Calculated properties

Q: What does r²SCAN give for a periodically ordered alloy containing 1 Bi_Si per 16 Si lattice sites in Si (Fd-3m) (neutral Si15Bi cell of symmetry F-43m, in tension along [111], other stresses relaxed)?
A: The distance between the Si-Si neighbours that the load stretches most (at 12.5% tensile strain) is 2.680 Å, the distance between the Si-Si neighbours that the load stretches most (at 15% tensile strain) is 2.809 Å, the distance between the Si-Si neighbours that the load stretches most (at 16% tensile strain) is 2.862 Å, the distance between the Si-Si neighbours that the load stretches most (at 17.5% tensile strain) is 2.943 Å and the distance between the Si-Si neighbours that the load stretches most (at 20% tensile strain) is 3.146 Å.